{"formula": "baddeleyite-type hafnium oxide", "case": "V(O)-S(O) pair, +1 charge state, spin-1/2, at O sites with 3 and 3 Hf neighbors at average distances of 2.08 and 2.08 Å respectively, near-C1 symmetry", "xc": "DD-PBE0 on HSE06 geometries", "combined contribution of all hafnium atoms to the net spin magnetisation [electrons]": 0.62, "combined contribution of all oxygen atoms to the net spin magnetisation [electrons]": 0.30, "combined contribution of all sulfur atoms to the net spin magnetisation [electrons]": 0.08}